[GGA-PBEsol] B2 Rb2 Se7 [P1̄, triclinic], carbon on the boron site (C(B)), 1 in 8: substitution energy = 3.43 eV
[r²SCAN] 6R-CaSi₂, sodium on the calcium site (Na(Ca)), 1 in 8: substitution energy = 1.18 eV
[r²SCAN] Co2 P2 Ta1 [P3̄m1, trigonal], chlorine on the phosphorus site (Cl(P)), 1 in 12: substitution energy = 3.45 eV
[optB88-vdW] Cu2 La2 O5 [Pbam, orthorhombic], niobium on the lanthanum site (Nb(La)), 1 in 8 (remark: doubtful: it includes the strain energy of another functional's geometry): substitution energy = 2.37 eV
[HSE] Ir [I4/mmm], Nb substituting for Ir, 1 in 36: substitution energy = -2.53 eV
[MS-B86bl] hexagonal VB₂, molybdenum on the vanadium site (Mo(V)), 1 in 8: substitution energy = 1.43 eV
[HSE] TiSi2-type RuAl₂, iron on the ruthenium site (Fe(Ru)), 1 in 16: substitution energy = 2.98 eV
[HSE] Pt1 Ta8 [Fmmm, orthorhombic], zirconium on the tantalum site (Zr(Ta)) (next to 8 Ta), 1 in 32 (remark: doubtful: it includes the strain energy of another functional's geometry): substitution energy = 0.66 eV
[r²SCAN] Au2 Ca5 [P1̄, triclinic], strontium on the calcium site (Sr(Ca)) (3-fold site), 1 in 20: substitution energy = 0.14 eV
[r²SCAN] Sr1 Zn2 [P6₃/mmc, hexagonal], magnesium on the zinc site (Mg(Zn)) (6-fold site), 1 in 24: substitution energy = 0.42 eV
[r²SCAN] spinel ZnGa2O4 [Fd-3m], Hf substituting for Ga, 1 in 8 (remark: doubtful): substitution energy = -1.75 eV
[LDA] In5 Rb1 S8 [C2/m, monoclinic], chlorine on the sulfur site (Cl(S)) (site 4 of 4), 1 in 16 (remark: doubtful: it includes the strain energy of another functional's geometry): substitution energy = -0.18 eV
[GGA-PBEsol] Nb₂GaC MAX phase [P6₃/mmc, hexagonal], gold on the niobium site (Au(Nb)), 1 in 16: substitution energy = 3.38 eV
[GGA-PBEsol] Ba3 O8 V2 [R3̄m, rhombohedral], erbium on the vanadium site (Er(V)), 1 in 8: substitution energy = 4.64 eV
[rev-vdW-DF2] Sr2Pd3 [C2/c], Ta substituting for Sr, 1 in 12 (remark: doubtful: it includes the strain energy of another functional's geometry): substitution energy = 2.84 eV
[MACE-MPA-0 (machine-learned potential)] Ba6PtAs2 [P-1], Co substituting for Pt, 1 in 4: substitution energy = 3.12 eV
[r²SCAN] Au5 In1 [P4/mmm, tetragonal], silver on the gold site (Ag(Au)) (next to 9 Au and 1 In), 1 in 20: substitution energy = -0.10 eV
[optB88-vdW] Ag1 Au1 Ba2 Sb2 [P6̄m2, hexagonal], silicon on the antimony site (Si(Sb)) (next to 3 Ag), 1 in 8: substitution energy = 1.50 eV
[r²SCAN] Sc4Ga3Ge [Pmm2], Sn substituting for Ga (site 1 of 3), 1 in 12: substitution energy = 0.09 eV
[GGA-PBEsol] Au1 Pd7 [Fm3̄m, cubic], platinum on the palladium site (Pt(Pd)) (next to 2 Au and 10 Pd), 1 in 28: substitution energy = 0.00 eV
[HSE] Co1 Hf1 Ni4 [F4̄3m, cubic], gold on the nickel site (Au(Ni)), 1 in 16 (remark: doubtful: it includes the strain energy of another functional's geometry): substitution energy = 0.47 eV
[SCAN] 1T-HfSe₂ [P3̄m1, trigonal], molybdenum on the hafnium site (Mo(Hf)), 1 in 9 (remark: doubtful: it includes the strain energy of another functional's geometry): substitution energy = 3.94 eV
[r2SCAN+rVV10] Ga1 S1 [R3̄m, rhombohedral], lead on the sulfur site (Pb(S)), 1 in 14: substitution energy = 3.88 eV
[r²SCAN] B1 La2 Pd1 Pt6 [R3̄m, rhombohedral], barium on the lanthanum site (Ba(La)), 1 in 8: substitution energy = 1.33 eV
[SevenNet-l3i5 (machine-learned potential)] Cs2SrCdAs2 [P-4m2], P substituting for As, 1 in 16 (remark: doubtful: it relaxed to a cell whose proportions differ from the given one's by over 8%): substitution energy = 0.27 eV
[SevenNet-l3i5 (machine-learned potential)] Pd1 Se2 [Pa3̄, cubic], lithium on the palladium site (Li(Pd)), 1 in 8: substitution energy = -1.29 eV
[r2SCAN+D3(BJ)] Mo3 Nb1 S2 Se6 [P6̄m2, hexagonal], arsenic on the selenium site (As(Se)) (site 3 of 3), 1 in 18: substitution energy = 1.52 eV
[TM] ordered Hf₀.₂₅Zr₀.₇₅Sb₀.₅P₀.₅ [P3m1, trigonal], sulfur on the phosphorus site (S(P)) (next to 3 Hf and 3 Zr), 1 in 8: substitution energy = -0.20 eV
[HSE06+D3(BJ)] HfTaS2Se2 [P3m1], Te substituting for S (next to 3 Hf), 1 in 8 (remark: doubtful: it includes the strain energy of another functional's geometry): substitution energy = 1.74 eV
[GAM] MgHfZn2 [Fm-3m], Au substituting for Zn, 1 in 16 (remark: doubtful: it includes the strain energy of another functional's geometry): substitution energy = -0.50 eV
[GGA-PBEsol] Cu3 Ge1 [P6₃/mmc, hexagonal], silver on the copper site (Ag(Cu)), 1 in 18: substitution energy = 0.53 eV
[PET-OMat-S (machine-learned potential)] Nb3 S1 [C2, monoclinic], selenium on the sulfur site (Se(S)), 1 in 8: substitution energy = 0.78 eV